Computed values

crystal, case, functional, remark, result
the reaction CH3NCH2* → CH2NCH2* + H* on Al/Co-terminated CoAl(110), -, r2SCAN+rVV10//rev-vdW-DF2, the same calculation in rev-vdW-DF2 missed its lab check; the slab's lower magnetic state isn't used, "energy barrier for the surface reaction from the adsorbed initial state 0.81 eV; apparent activation barrier, referenced to the gas-phase reactant -1.55 eV"
dissociation of adsorbed SiHI2 into adsorbed SiHI and an adsorbed I atom on Si-terminated IrSi(011) (axes b < a < c), -, harmonic transition-state theory on rev-vdW-DF2, this method missed its lab check on barriers, log10(kf/s⁻¹) at 200 °C 12.0; log10(kf/s⁻¹) at 300 °C 12.1; log10(kf/s⁻¹) at 400 °C 12.2; log10 of the reverse reaction rate per site in s⁻¹ at unit coverages and 300 °C 8.3
gas-phase reaction SiCl3(CH2CH2CH3) + Si(OCH3)(OSiH3)3 → SiCl2(OCH3)(CH2CH2CH3) + SiCl(OSiH3)3, second reactant: a molecular model of a methoxy group; surface modeled: silica, ωB97X-D3(BJ), -, Si–O internuclear separation for the new bond in the first-listed product 1.62 Å; Mayer bond order (MBO) of the newly formed Si–O bond in the first product 1.26; Hirshfeld stockholder charge on the first product's silicon atom 0.42 e; length of the new silicon–chlorine bond in the second reaction product 2.06 Å; Mayer bond order between the newly bonded Si and Cl atoms in the second product 1.12; Hirshfeld atomic charge of silicon at the reaction centre in the second product 0.57 e
α-cristobalite SiO2(101) with 4.9 single silanols per nm², "etch step (*CH2)(*O)2SiF + HCl(g) → (*CH2)(*O)SiClF + *OH (HCl breaking the Si-O back bond; CH2 in place of one of the site's O neighbours), 1.63 nm² cell", r2SCAN+rVV10, -, ZPE(TS) − ZPE(adsorbed reactant) 0.06 eV; zero-point vibrational energy (ZPVE) contribution to the transition state energy relative to isolated reactants 0.12 eV; ZPE correction to the reactant adsorption energy 0.06 eV; zero-point vibrational energy (ZPVE) contribution to the reaction energy from isolated reactants to product 0.14 eV
(21-31) twin–matrix interface in WC-type WC, -, PBEsol, not checked against measurements, work of separation 5.28 J/m^2
SiO2 on the polar faces of 4H-SiC (model 3), Si atom (bonded to 4 C at 1.88 to 1.89 Å; 6.4 Å into the 4H-SiC from the interface at the C face (000-1) of 4H-SiC) in a stack, HSE06 ΔSCF, atoms' shifts narrowly missed their lab check; one small model of the interface; the frozen core made Si's shifts 12% too large in test molecules, EB − ⟨EB⟩ for Si 2p (average taken inside the 4H-SiC) 0.00 eV
amorphous In-Zn oxide (In:Zn = 1:1), "Zn atom (bonded to 5 O; 2.74 Å from the defect) at interstitial H (charge -1; as H on metal; nearest metals In at 1.8 Å, Zn at 2.3 Å, Zn at 2.6 Å, Zn at 2.7 Å and In at 3.2 Å)", LAK on r2SCAN geometries, such values missed their lab check; a learned potential made the glass; usually not the lowest form at this charge, ⁶⁷Zn quadrupole coupling C_Q (eQV_zz/h) 21.3 MHz
polar orthorhombic (Pca21) ZrO2 with In on 12.5% of the cation sites and compensating vacancies on 3.12% of the O sites, "stress-free, one quasi-random Zr28In4O62 cell", HSE06, not checked against measurements, calculated band gap (counting any defect levels) 5.00 eV